Computed values

clean (0001) surface of cobalt, surface Co atom (bonded to 9 Co, and to Cl of the adsorbate; 0.1 Å above the adsorbate-free surface's top heavy atom; one of 6 alike) beside intact adsorbed MoCl5, coverage 1.19 per nm² by RPBE ΔSCF on r2SCAN+rVV10 geometries (remark: its lab check passed, but had no case like this; at best metastable, as a reacted form is lower; about the mean of a spin-split line) -> core-level Co 2p3/2 binding-energy shift (relative to the substrate's own line) -0.25 eV
bare CoSi$_{2}$(111) slab whose topmost trilayer is Si–Co–Si, Co atom (bonded to 7 C, and to Si of the surface) of intact adsorbed CoCp(CO)2, coverage 0.91 per nm² by PBEsol ΔSCF on r2SCAN+rVV10 geometries (remark: not checked against measurements; partly dissociated, with a bond stretched by over 18%; less sure for a transition metal in a compound) -> core-level Co 2p3/2 binding-energy shift (relative to Co bonded to 7 C in gaseous CoCp(CO)2, after adding the adsorbate-free surface's work function) -1.64 eV